First-principles data

r2SCAN+U predicts that CuIn2TiO6 (space group P1) (remark: the magnetic order is undecided) has a magnetization M of 0.10 μ_B/atom.
DFT (r2SCAN) gives TcSiB (space group Pnma) a magnetization M of 0.00 μ_B/atom.
DFT (r2SCAN) gives CsCaYF6 (space group F-43m) a magnetization M of 0.00 μ_B/atom.
DFT (r2SCAN) predicts that Ti6Si2B (space group P-62m) has a magnetization M of 0.00 μ_B/atom.
DFT (r2SCAN) gives AgNS2O4F2 (space group C2) a magnetization M of 0.00 μ_B/atom.
DFT (r2SCAN) predicts that Li2AgF4 (space group P2_1/c) has a magnetization M of 0.00 μ_B/atom.
r2SCAN+U gives Co3Sb2O6 (space group I-43m) a magnetization M of 0.00 μ_B/atom.
DFT (r2SCAN) gives (NH4)2CsCr(O2)4 (space group I-42m) (remark: the magnetic order is undecided) a magnetization M of 0.05 μ_B/atom.
HSEsol gives Tl3BrF2 (space group P4mm) a magnetization M of 0.00 μ_B/atom.
DFT-PBE predicts that PtIn (space group P2_13) has a magnetization M of 0.00 μ_B/atom.
DFT-PBE predicts that MnRh4Ga3 (space group Im-3m) has a magnetization M of 0.00 μ_B/atom.
hybrid DFT (HSE06) predicts that LiMnP (space group Pnma) has a magnetization M of 0.00 μ_B/atom.
DFT (r2SCAN) predicts that Y3Mn3Ga2Si (space group P-62m) has a magnetization M of 0.40 μ_B/atom.
r2SCAN+U+rVV10 predicts that Bi2MnGaO6 (space group Pc) (remark: the magnetic order is undecided) has a magnetization M of 0.40 μ_B/atom.
DFT-PBE predicts that GdCu4In (space group F-43m) has a magnetization M of 0.00 μ_B/atom.
DFT-PBE predicts that LaCoGe (space group I4_1md) has a magnetization M of 0.00 μ_B/atom.